Computed values

According to r2SCAN+rVV10, the etch step CH3F(g) → CH (on 2 Al and 2 Ru) + F (on 1 Al) + 2 H (each on 1 Al and 2 Ru) (CH3F breaking its C-F bond) on bare RuAl(110) surface (simulation cell with a 1.00 nm² cross-section parallel to the surface) (remark: other bonds change too; r2SCAN+rVV10's magnetism here may be an artefact; the saddle may be that of another motion) has a F-C distance at the transition state (a bond that the reaction breaks) of 1.39 Å and a lower bound on the transition state's imaginary frequency of 963 cm-1.